Simulation summary

formula, symmetry, case, functional, result
GeSiO4, No. 65, -, PBE0, calculated energy gap 5.90 eV
NbRbN2, No. 166, -, DFT-PBEsol, calculated energy gap 0.76 eV
Pt2GeSi, No. 26, (001) in-plane biaxial strain of +2%, DFT-PBEsol, electronic density of states near the Fermi level (within about 0.2 eV) 0.256 states/eV per atom; energy relative to the unstrained structure 9.697 meV/atom; ⟨σ_∥⟩ (tension positive) 4.845 GPa
AlGa2PAs2, No. 119, -, PBEsol+D3(BJ), directionally averaged hole effective mass (harmonic mean) 0.182 m0